[PBE+D3(BJ)] alpha-TiCl3 (space group R-3), sheet, 2 layers: energy of cleavage = 0.25 J/m2
[hybrid DFT (HSE06)] TiGeSi2N4O2 (space group P1, #1) (remark: doubtful: it includes the strain energy of another functional's geometry): ΔH_mix relative to GeSiN2O (P21) and TiSiN2O (P21) = 13.67 meV/atom
[DFT (LDA)] BaPbTi2O6 (space group I4mm, #107): theoretical max. energy gap near EF = 1.828 eV, theoretical gap between the highest occupied and lowest unoccupied levels = 1.828 eV
[CHGNet 0.3.0+D3(BJ) (machine-learned potential)] (100)-oriented β-NaFeO2-type magnesium silicon nitride surface, 8.0-Å-thick slab: surface energy = 1.97 J/m2
[DFT-PBEsol] MoTe4Br, sheet: VBM depth below vacuum = 5.07 eV
[DFT-PBE] YAl5N6 (space group C2/m, #12): electron effective mass = 0.39 m_0
[PBE+D3(BJ)] Cd4TeSe3 (space group P-43m): volume per atom = 30.5 Å^3/atom
[DFT (LDA)] AuBr (space group P42/ncm): harmonic average of the effective mass of holes over crystal directions = 0.939 m_0
[DFT-PBE] La3YO6 (space group R-3, #148): a-axis length = 10.16 Å, lattice constant c = 11.84 Å, calculated density = 5.659 g/cc, average distance from each atom to its closest neighbor = 2.320 Å, mean interatomic distance between yttrium and its 6 nearest neighbouring atoms = 2.295 Å
[DFT (LDA)] (11-20)-oriented HgZnSeTe surface (space group R3m, #160), 4.2-Å-thick slab: VBM depth below vacuum = 5.57 eV
[DFT-PBEsol] ordered Ga0.75Al0.25Sb (space group R3m, #160), Pb substituting for Al (Pb_Al), 1 in every 4 substituted: a-axis length = 4.376 Å, lattice constant c = 42.66 Å, avg. dopant–NN distance (4 neighbors) = 2.893 Å, volume change per atom = 2.542 %
[PBE+D3(BJ)] NbWSe4 (space group P-6m2, #187), Sb substituting for W (Sb_W), 1 in every 4 substituted: N(E) within ~0.4 eV of EF = 0.535 states/eV per atom